1. a single Ag adatom on Ti(0001): transition-state theory on PBEsol (remark: the same calculation in r2SCAN+rVV10 missed its lab check on barriers; the program warned about an electronic state; only a scale, as the barrier is under 3 kT) per-path rate constant for hopping in the lowest-barrier direction at 25 °C 3e+11 s⁻¹, per-path rate constant for hopping in the lowest-barrier direction at 100 °C 4.2e+11 s⁻¹, per-path rate constant for hopping in the lowest-barrier direction at 250 °C 6.2e+11 s⁻¹, per-path rate constant for hopping in the lowest-barrier direction at 400 °C 7.7e+11 s⁻¹
2. a single Mo adatom on Al(111): transition-state theory on PBEsol with r²SCAN+rVV10's prefactor (remark: the same calculation in r2SCAN+rVV10 missed its lab check on barriers; functionals disagree on its spin) per-path rate constant for hopping in the lowest-barrier direction at 25 °C 1.7e+09 s⁻¹, per-path rate constant for hopping in the lowest-barrier direction at 100 °C 7.8e+09 s⁻¹, per-path rate constant for hopping in the lowest-barrier direction at 250 °C 4.4e+10 s⁻¹, per-path rate constant for hopping in the lowest-barrier direction at 400 °C 1.2e+11 s⁻¹
3. a single Rh adatom on Ir(110): transition-state theory on PBEsol (remark: the same calculation in r2SCAN+rVV10 missed its lab check on barriers) per-path rate constant for hopping in the lowest-barrier direction at 25 °C 0.026 s⁻¹, per-path rate constant for hopping in the lowest-barrier direction at 100 °C 15 s⁻¹, per-path rate constant for hopping in the lowest-barrier direction at 250 °C 20000 s⁻¹, per-path rate constant for hopping in the lowest-barrier direction at 400 °C 1.1e+06 s⁻¹
4. a single Cu adatom on two layers of pseudomorphic Mo on W(110): transition-state theory on RPBE with r²SCAN+rVV10's prefactor (remark: not checked against measurements; the added element's arrangement is assumed) per-path rate constant for hopping in the lowest-barrier direction at 25 °C 5e+08 s⁻¹, per-path rate constant for hopping in the lowest-barrier direction at 100 °C 2.3e+09 s⁻¹, per-path rate constant for hopping in the lowest-barrier direction at 250 °C 1.3e+10 s⁻¹, per-path rate constant for hopping in the lowest-barrier direction at 400 °C 3.3e+10 s⁻¹
5. Sn adatom on Co(0001): transition-state theory on r²SCAN+rVV10 with RPBE's prefactor (remark: this method missed its lab check on barriers; only a scale, as the barrier is under 3 kT) per-path rate constant for hopping in the lowest-barrier direction at 250 °C 8.7e+10 s⁻¹, per-path rate constant for hopping in the lowest-barrier direction at 400 °C 1.4e+11 s⁻¹
6. adsorbed Ir monomer on fully Cl-capped Si(111) (one Cl per topmost Si): transition-state theory on PBEsol with r²SCAN+rVV10's prefactor (remark: the same calculation in r2SCAN+rVV10 missed its lab check on barriers; it lies within the top layers, so is no ordinary adatom; the saddle lies beneath the surface) per-path rate constant for hopping in the lowest-barrier direction at 25 °C 2.9e+08 s⁻¹, per-path rate constant for hopping in the lowest-barrier direction at 100 °C 1.7e+09 s⁻¹, per-path rate constant for hopping in the lowest-barrier direction at 250 °C 1.3e+10 s⁻¹, per-path rate constant for hopping in the lowest-barrier direction at 400 °C 4.2e+10 s⁻¹
7. single Cu adatom on 1 ML pseudomorphic Mo/Ru(0001): transition-state theory on r²SCAN+rVV10 (remark: not checked against measurements; the added element's arrangement is assumed; only a scale, as the barrier is under 3 kT) per-path rate constant for hopping in the lowest-barrier direction at 100 °C 1.6e+11 s⁻¹, per-path rate constant for hopping in the lowest-barrier direction at 250 °C 3.2e+11 s⁻¹, per-path rate constant for hopping in the lowest-barrier direction at 400 °C 4.7e+11 s⁻¹
8. isolated Cu adatom on Mo(110) with 25% Ag in the top layer: transition-state theory on RPBE with r²SCAN+rVV10's prefactor (remark: not checked against measurements; the added element's arrangement is assumed) per-path rate constant for hopping in the lowest-barrier direction at 25 °C 1800 s⁻¹, per-path rate constant for hopping in the lowest-barrier direction at 100 °C 120000 s⁻¹, per-path rate constant for hopping in the lowest-barrier direction at 250 °C 1.4e+07 s⁻¹, per-path rate constant for hopping in the lowest-barrier direction at 400 °C 2e+08 s⁻¹
9. a single Au adatom on bare α-Al2O3(0001): transition-state theory on PBEsol with r²SCAN+rVV10's prefactor (remark: the same calculation in r2SCAN+rVV10 missed its lab check on barriers) per-path rate constant for hopping in the lowest-barrier direction at 25 °C 8.1e+07 s⁻¹, per-path rate constant for hopping in the lowest-barrier direction at 100 °C 5.8e+08 s⁻¹, per-path rate constant for hopping in the lowest-barrier direction at 250 °C 5.6e+09 s⁻¹, per-path rate constant for hopping in the lowest-barrier direction at 400 °C 1.9e+10 s⁻¹
10. a single Ru adatom on Ag(100): transition-state theory on r²SCAN+rVV10 (remark: this method missed its lab check on barriers) per-path rate constant for hopping in the lowest-barrier direction at 25 °C 0.58 s⁻¹, per-path rate constant for hopping in the lowest-barrier direction at 100 °C 220 s⁻¹, per-path rate constant for hopping in the lowest-barrier direction at 250 °C 190000 s⁻¹, per-path rate constant for hopping in the lowest-barrier direction at 400 °C 8.4e+06 s⁻¹
11. Mo adatom on Rh(111): transition-state theory on RPBE with PBEsol's prefactor (remark: the same calculation in r2SCAN+rVV10 missed its lab check on barriers) per-path rate constant for hopping in the lowest-barrier direction at 25 °C 290000 s⁻¹, per-path rate constant for hopping in the lowest-barrier direction at 100 °C 7.7e+06 s⁻¹, per-path rate constant for hopping in the lowest-barrier direction at 250 °C 3.2e+08 s⁻¹, per-path rate constant for hopping in the lowest-barrier direction at 400 °C 2.6e+09 s⁻¹
12. a single Mo adatom on Cu(111) with Pd in a quarter of its top layer: transition-state theory on PBEsol with r²SCAN+rVV10's prefactor (remark: not checked against measurements; the added element's arrangement is assumed; only a scale, as the barrier is under 3 kT) per-path rate constant for hopping in the lowest-barrier direction at 250 °C 6.5e+10 s⁻¹, per-path rate constant for hopping in the lowest-barrier direction at 400 °C 1.2e+11 s⁻¹
13. individual Pt adatom on the bare Ta-terminated (0001) face of θ-phase TaN: transition-state theory on RPBE with rev-vdW-DF2's prefactor (remark: the same calculation in r2SCAN+rVV10 missed its lab check on barriers) per-path rate constant for hopping in the lowest-barrier direction at 25 °C 7300 s⁻¹, per-path rate constant for hopping in the lowest-barrier direction at 100 °C 360000 s⁻¹, per-path rate constant for hopping in the lowest-barrier direction at 250 °C 3.1e+07 s⁻¹, per-path rate constant for hopping in the lowest-barrier direction at 400 °C 3.7e+08 s⁻¹
14. single cobalt adatom supported on monolayer SnS₂ in the 1T phase: transition-state theory on r²SCAN+rVV10 (remark: this method missed its lab check on barriers; may depend on the cell and k-mesh) per-path rate constant for hopping in the lowest-barrier direction at 25 °C 2.4e-07 s⁻¹, per-path rate constant for hopping in the lowest-barrier direction at 100 °C 0.0022 s⁻¹, per-path rate constant for hopping in the lowest-barrier direction at 250 °C 72 s⁻¹, per-path rate constant for hopping in the lowest-barrier direction at 400 °C 23000 s⁻¹
15. a single W adatom on graphene: transition-state theory on r²SCAN+rVV10 (remark: this method missed its lab check on barriers; functionals disagree on its spin; only a scale, as the barrier is under 3 kT) per-path rate constant for hopping in the lowest-barrier direction at 25 °C 5.1e+11 s⁻¹, per-path rate constant for hopping in the lowest-barrier direction at 100 °C 5.4e+11 s⁻¹, per-path rate constant for hopping in the lowest-barrier direction at 250 °C 5.7e+11 s⁻¹, per-path rate constant for hopping in the lowest-barrier direction at 400 °C 5.9e+11 s⁻¹
16. individual molybdenum atom adsorbed on Ta(110) with 1/4 ML of molybdenum embedded in the first atomic layer: transition-state theory on PBEsol with r²SCAN+rVV10's prefactor (remark: not checked against measurements; the added element's arrangement is assumed) per-path rate constant for hopping in the lowest-barrier direction at 25 °C 3.3e-07 s⁻¹, per-path rate constant for hopping in the lowest-barrier direction at 100 °C 0.0021 s⁻¹, per-path rate constant for hopping in the lowest-barrier direction at 250 °C 48 s⁻¹, per-path rate constant for hopping in the lowest-barrier direction at 400 °C 12000 s⁻¹